DFT results

At the PBEsol level, monoclinic BaBiBS₄ (space group C2/m, monoclinic) shows a lowest optical phonon at the zone centre (negative if imaginary) of -34.38 cm⁻¹, a mean electronic relative permittivity of 7.525 and a long-wavelength refractive index (mean over directions) of 2.743. According to HSE12s, tetragonal Au₂AgIn₂Sn (space group P-4m2, tetragonal) has a lowest optical phonon at the zone centre (negative if imaginary) of 39.88 cm⁻¹. According to HSE06, tetragonal ScPt₂In (space group P4/mmm, tetragonal) has a lowest optical phonon at the zone centre (negative if imaginary) of 88.61 cm⁻¹. According to MACE-MPA-0 (machine-learned potential), triclinic ZnSiO₃ (space group P-1, triclinic) has a lowest optical phonon at the zone centre (negative if imaginary) of 69.48 cm⁻¹. At the PBEsol level, tetragonal CdIn₂S₄ (space group I-42m, tetragonal) (+3% [001]/[100] shear strain) shows a lowest optical phonon at the zone centre (negative if imaginary) of 66.80 cm⁻¹. According to r2SCAN, cubic Fr₂PdH₆ (space group Fm-3m, cubic) (under 1 GPa) has a lowest optical phonon at the zone centre (negative if imaginary) of 48.82 cm⁻¹, a mean electronic relative permittivity of 2.877, a long-wavelength refractive index (mean over directions) of 1.696 and a birefringence (extraordinary less ordinary index) of 0.000. According to PET-OMat-S (machine-learned potential), tetragonal ordered Cd₀.₆Hg₀.₄Te (space group I-4m2, tetragonal) has a lowest optical phonon at the zone centre (negative if imaginary) of 23.03 cm⁻¹. According to PBEsol, YAgSeS (space group P3m1) (-1% biaxial strain in the (0001) plane) has a lowest optical phonon at the zone centre (negative if imaginary) of 15.48 cm⁻¹, a mean electronic relative permittivity of 8.141, a long-wavelength refractive index (mean over directions) of 2.853 and a birefringence (extraordinary less ordinary index) of -0.017.